AlB2-type VB2 [P6/mmm], +3% uniaxial strain along [0001]
functional: DFT (PBEsol)
remark: without LO-TO splitting
highest phonon wavenumber at q = 0 (without LO–TO splitting): 962 cm-1

Ge1 Mo1 Nb1 Si1 [Pmm2]
functional: PET-OMAD-S (machine-learned potential)
remark: without LO-TO splitting
highest phonon wavenumber at q = 0 (without LO–TO splitting): 408 cm-1

Hf1 Nb2 [Cmmm]
functional: DFT (r2SCAN)
remark: without LO-TO splitting
highest phonon wavenumber at q = 0 (without LO–TO splitting): 204 cm-1

Rh3Ir [Pm-3m], +1.5% uniaxial strain along [001]
functional: GAM
remark: without LO-TO splitting
highest phonon wavenumber at q = 0 (without LO–TO splitting): 238 cm-1

NiAs-type TiSe
functional: HISS
remark: doubtful: the run may have ended in a false, metastable or unconverged electronic or spin state; without LO-TO splitting
highest phonon wavenumber at q = 0 (without LO–TO splitting): 292 cm-1

Ge1 Sb2 Se4 [R-3m]
functional: DFT-LDA
remark: without LO-TO splitting
highest phonon wavenumber at q = 0 (without LO–TO splitting): 210 cm-1

VPd7 [Fm-3m]
functional: PET-OMat-S (machine-learned potential)
remark: without LO-TO splitting
highest phonon wavenumber at q = 0 (without LO–TO splitting): 227 cm-1

β1-Cu3Al
functional: DFT (r2SCAN)
remark: without LO-TO splitting
highest phonon wavenumber at q = 0 (without LO–TO splitting): 301 cm-1